Calculated properties

At the HISS level, the neutral V_Nb defect (site 4 of 5) in Nb14WFe [P4/mmm, no. 123] (32-site supercell) (remark: doubtful) shows a net spin moment of the cell of 2.108 μB.
According to TASK, the Fe_V defect in TiAl3-type VPd3 (1 out of 8) (remark: doubtful) has a net spin moment of the cell of 17.27 μB.
According to r²SCAN, the neutral Cr_Mg defect in MgScCrS4 [Imma, no. 74] (28-site supercell) has a net spin moment of the cell of 16 μB and a largest spin moment on one atom of 3.388 μB.
At the DFT-LDA level, the Fe_Mo defect (site 3 of 4) in Mo2SSe3 [Pmm2, no. 25] (1 out of 8) shows a net spin moment of the cell of 2 μB and a largest spin moment on one atom of 1.836 μB.
According to DFT-LDA, the Sb_Si defect (site 1 of 3) in Zr2Co12Si7 [P-6, no. 174] (1 out of 14) (remark: doubtful: the moment doesn't fit the electron count, so bands are partly filled on this k-mesh) has a net spin moment of the cell of 0.676 μB and a largest spin moment on one atom of 0.071 μB.
According to LDA+U, the neutral V_O defect (4-fold site) in NaUO4 [R-3m, no. 166] (24-site supercell) has a net spin moment of the cell of 2.159 μB and a largest spin moment on one atom of 0.255 μB.
At the N12 level, the Cu_Ni defect in BaNiO3 [P63mc, no. 186] (1 out of 6) shows a net spin moment of the cell of 1 μB and a largest spin moment on one atom of 0.328 μB.
At the r²SCAN level, the P_S defect (site 2 of 3) in InGaS3 [P61, no. 169] (1 out of 18) shows a net spin moment of the cell of 1 μB and a largest spin moment on one atom of 0.427 μB.
According to r²SCAN+D3(BJ)-ATM, a neutral Ge vacancy in Li4Sr3Ge2N6 [C2/m] (45-atom cell) has a net spin moment of the cell of 3.965 μB and a largest spin moment on one atom of 0.831 μB.
According to r²SCAN, Au substituting for V in NbVO5 [Pnma] (1 in 4) (remark: doubtful) has a net spin moment of the cell of 0.500 μB and a largest spin moment on one atom of 0.156 μB.
According to GGA-PBEsol, the Rh_Pd defect in Ca2PdH4 [I4/mmm, no. 139] (1 out of 5) (remark: doubtful: the moment doesn't fit the electron count, so bands are partly filled on this k-mesh) has a net spin moment of the cell of 0.782 μB and a largest spin moment on one atom of 0.312 μB.
According to PBEsol+D3, a neutral Li interstitial in LaOH [F-43m] (24-atom cell) (remark: doubtful) has a net spin moment of the cell of 1 μB.